DFT results

With r2SCAN, we obtain for polar Pca2₁ HfO2 containing Gd on 6.25% of cation sites together with compensating O-site vacancies on 1.56% of O sites ((111) thin film under -2% biaxial strain, one quasirandom Hf30Gd2O63 supercell) (remark: not checked against measurements; 4f levels left out) a calculated band gap Eg (counting any defect levels) of 3.83 eV.